DFT results

- monoclinic AgGaSeTe (Cc), +2.4% biaxial strain in the (001) plane, other dimensions held: PW91 (remark: doubtful: the gap is so narrow that the bands may be crossed or inverted) computed band gap 0.14 eV
- RbCOF3 (P21/c): DFT-PBEsol computed band gap 6.34 eV